{"formula": "MnCu2Zn6(010) surface", "sg": "C2/m", "case": "5.7 Å thick film", "xc": "vdW-DF-cx", "remark": "not the ground state", "vacuum work function [eV]": 3.9}
{"formula": "YCu2Zn(100) surface", "sg": "Pnma", "case": "6.8 Å thick film", "xc": "DFT-LDA", "vacuum work function [eV]": 4.0}
{"formula": "TiAgIn(001) surface", "sg": "C2/m", "case": "9.6 Å thick film", "xc": "DFT (PBEsol)", "remark": "doubtful: a label or description may not fit the structure that was computed", "vacuum work function [eV]": 4.4}
{"formula": "Mg4Zr5(100) surface", "sg": "I4/mmm", "case": "4.7 Å thick film", "xc": "DFT-LDA", "vacuum work function [eV]": 3.6}
{"formula": "Heusler ZrPd2In(110) surface", "case": "6.9 Å thick film", "xc": "hybrid DFT (HSE06)", "vacuum work function [eV]": 3.9}
{"formula": "Ni2Ag2In5Bi", "sg": "P3m1", "case": "(11-20) surface, 4.5 Å film", "xc": "DFT (PBEsol)", "vacuum work function [eV]": 4.1}
{"formula": "PtNb2S6", "sg": "C2/m", "case": "sheet, 1 layer", "xc": "DFT-LDA", "vacuum work function [eV]": 5.9}
{"formula": "BaCo2Si2", "case": "(101) film, about 11 Å thick (on the ordered crystal's own axes), with Pb for the outermost Si", "xc": "DFT (PBEsol)", "vacuum work function [eV]": 4.0}
{"formula": "MgSc4Ag", "case": "(101) film, ~13 Å thick, outermost Sc replaced by Zr", "xc": "PBEsol+SOC", "vacuum work function [eV]": 3.5}
{"formula": "Ag5Cu3(11-20) surface", "sg": "R3m", "case": "7.0 Å thick film", "xc": "EV93", "vacuum work function [eV]": 3.6}
{"formula": "Ta4Mo(10-11) surface", "sg": "R-3m", "case": "11.5 Å thick film", "xc": "hybrid DFT (HSE06)", "vacuum work function [eV]": 3.6}
{"formula": "Ca2Bi3(010) surface", "sg": "C2/m", "case": "9.0 Å thick film", "xc": "DFT (PBEsol)", "vacuum work function [eV]": 2.2}